Simulation summary

| Crystal | Space group | Case | Method | Remark | Result |
|---|---|---|---|---|---|
| orthorhombic SrGeOS | #57 | at 300 kelvin | DFT (r2SCAN) | - | lattice thermal conductivity κ_L in the a direction 2.3 W/(m·K); κ_L along b 3.9 W/(m·K); κ_L along c 9.6 W/(m·K) |
| CaBiRuO6 | P-31c | at 300 K | DFT (r2SCAN) | - | lattice thermal conductivity κ_L in the a direction 6.4 W/(m·K); κ_L along b 6.4 W/(m·K); κ_L along c 2.9 W/(m·K) |
| orthorhombic dicobalt germanide (Co₂Ge) | #62 | at 300 kelvin | DFT (r2SCAN) | metallic, and in good metals electrons carry most of the heat; the lattice part leaves out scattering by electrons, so may be too high | lattice thermal conductivity κ_L in the a direction 3.2 W/(m·K); κ_L along b 5.4 W/(m·K); κ_L along c 4.2 W/(m·K) |
| Cr2VSe4 | C2/m | at 600 K | DFT (r2SCAN) | - | lattice thermal conductivity (k_L) 4.2 W/(m·K); isotopically pure κ_ph 4.2 W/(m·K); lattice thermal conductivity at a crystallite size of 100 nm 3.2 W/(m·K); lattice component of thermal diffusivity 2.0 mm²/s; C_V 2.08 MJ/(m³ K); anharmonic phonon linewidth as a percentage of phonon frequency (weighted by heat capacity) 1.7 |
| orthorhombic molybdic anhydride (MoO₃) | #33 | at 600 kelvin | DFT (r2SCAN) | - | lattice thermal conductivity κ_L in the a direction 2.4 W/(m·K); κ_L along b 2.1 W/(m·K); κ_L along c 4.2 W/(m·K) |
| paradamite (Zn₂(AsO₄)(OH)) | - | at 300 kelvin | DFT (r2SCAN) | - | lattice thermal conductivity (k_L) 3.0 W/(m·K); isotopically pure κ_ph 3.1 W/(m·K); lattice thermal conductivity at a crystallite size of 100 nm 2.2 W/(m·K); lattice component of thermal diffusivity 1.2 mm²/s; C_V 2.50 MJ/(m³ K); anharmonic phonon linewidth as a percentage of phonon frequency (weighted by heat capacity) 3.5 |
| rhombohedral AlGeTe | #166 | at 600 kelvin | r2SCAN+rVV10 | - | lattice thermal conductivity (k_L) 8.6 W/(m·K); isotopically pure κ_ph 9.0 W/(m·K); lattice thermal conductivity at a crystallite size of 100 nm 5.1 W/(m·K); lattice component of thermal diffusivity 6.0 mm²/s; C_V 1.44 MJ/(m³ K); anharmonic phonon linewidth as a percentage of phonon frequency (weighted by heat capacity) 1.0 |
| rhombohedral Mg₂Sc₃CrS₈ | #166 | at 300 kelvin | DFT (r2SCAN) | - | lattice thermal conductivity (k_L) 12 W/(m·K); isotopically pure κ_ph 12 W/(m·K); lattice thermal conductivity at a crystallite size of 100 nm 5.4 W/(m·K); lattice component of thermal diffusivity 6.6 mm²/s; C_V 1.76 MJ/(m³ K); anharmonic phonon linewidth as a percentage of phonon frequency (weighted by heat capacity) 0.99 |
| monoclinic MgBeS₂ | #8 | at 600 kelvin | DFT (r2SCAN) | - | lattice thermal conductivity (k_L) 9.4 W/(m·K); isotopically pure κ_ph 9.5 W/(m·K); lattice thermal conductivity at a crystallite size of 100 nm 6.6 W/(m·K); lattice component of thermal diffusivity 4.4 mm²/s; C_V 2.15 MJ/(m³ K); anharmonic phonon linewidth as a percentage of phonon frequency (weighted by heat capacity) 1.9 |
| SrHfTeO6 | P-31c | at 600 K | DFT (r2SCAN) | - | lattice thermal conductivity (k_L) 2.9 W/(m·K); isotopically pure κ_ph 2.9 W/(m·K); lattice thermal conductivity at a crystallite size of 100 nm 2.3 W/(m·K); lattice component of thermal diffusivity 1.1 mm²/s; C_V 2.59 MJ/(m³ K); anharmonic phonon linewidth as a percentage of phonon frequency (weighted by heat capacity) 3.1 |
| monoclinic AgGa₅Se₈ | #5 | at 300 kelvin | DFT (r2SCAN) | - | lattice thermal conductivity κ_L in the a direction 2.6 W/(m·K); κ_L along b 2.9 W/(m·K); κ_L along c 2.6 W/(m·K) |
| wurtzite cadmium monoxide | - | at 300 kelvin | DFT (r2SCAN) | - | lattice thermal conductivity κ_L in the a direction 12 W/(m·K); κ_L along b 12 W/(m·K); κ_L along c 19 W/(m·K) |
| rhombohedral Zn₃Al₂S₆ | #146 | at 600 kelvin | DFT (r2SCAN) | - | lattice thermal conductivity (k_L) 5.1 W/(m·K); isotopically pure κ_ph 5.2 W/(m·K); lattice thermal conductivity at a crystallite size of 100 nm 2.7 W/(m·K); lattice component of thermal diffusivity 2.6 mm²/s; C_V 1.93 MJ/(m³ K); anharmonic phonon linewidth as a percentage of phonon frequency (weighted by heat capacity) 2.8 |
| orthorhombic MgV₄O₁₀ | #38 | at 300 kelvin | r2SCAN+U | - | lattice thermal conductivity κ_L in the a direction 2.9 W/(m·K); κ_L along b 4.0 W/(m·K); κ_L along c 1.9 W/(m·K) |
| orthorhombic KAuS | #63 | at 300 kelvin | r2SCAN+rVV10 | - | lattice thermal conductivity κ_L in the a direction 2.1 W/(m·K); κ_L along b 1.0 W/(m·K); κ_L along c 1.2 W/(m·K) |
| orthorhombic Bi₂TiO₅ | #36 | at 300 kelvin | DFT (r2SCAN) | - | lattice thermal conductivity κ_L in the a direction 1.1 W/(m·K); κ_L along b 1.3 W/(m·K); κ_L along c 1.6 W/(m·K) |